Simulation summary

ZnAuP3 (C2/m), [100] axis strained uniaxially by +1.5%
functional: GGA-PBEsol
theoretical Eg: 0.0 eV